Computed values

Calculations on BaGaIn3 in I4mm with r2SCAN yield a Ba 5p electron count per atom (filled states) of 5.9, an occupied Ba 5p band center relative to the Fermi level of -14.23 eV, an In 5s electron count per atom (filled states) of 1.1, an occupied In 5s band center relative to the Fermi level of -5.68 eV, an In 5p electron count per atom (filled states) of 2.2 and an occupied In 5p band center relative to the Fermi level of -3.08 eV.